DFT results

HSE run on O vacancy with added F near the interface of orthorhombic HfO2(100) on amorphous SiO2, at a depth of 0.7 Å in orthorhombic HfO2, measured from interface 1 (remark: one site in one model; a lower state of another sort isn't counted; not checked against measurements) finished: passivation energy referenced to molecular F2, negative when exothermic, with E_F at mid-gap of orthorhombic HfO2 = -4.73 eV, passivation reaction energy (negative if exothermic) from HF, releasing 1/2 H2 (Fermi level at mid-gap of orthorhombic HfO2) = -1.83 eV
HSE run on O vacancy with added 2 F near the interface of SiO2 on the polar faces of 4H-SiC, depth 5.0 Å in a-SiO2 from interface 1, on Si-face 4H-SiC (0001) (remark: one site in one model; not checked against measurements) finished: energy of the passivation reaction with atoms taken from or returned to F2 molecules, for a Fermi level in the middle of the 4H-SiC band gap (negative when exothermic) = -9.72 eV, passivation reaction energy (negative if exothermic) from 2 HF, releasing H2 (Fermi level at mid-gap of 4H-SiC) = -3.91 eV
HSE run on an O vacancy with added F near the interface of amorphous Al2O3 on amorphous SiO2, 1.2 Å into the amorphous Al2O3 from interface 2 (remark: one site in one model; a lower structure may be missing; not checked against measurements) finished: passivation reaction energy referenced to F2 molecules, with the Fermi level at mid-gap of amorphous Al2O3 (negative = exothermic) = -4.39 eV, energy change on passivation from HF, evolving 1/2 H2, with the Fermi level at midgap of amorphous Al2O3 (exothermic < 0) = -1.48 eV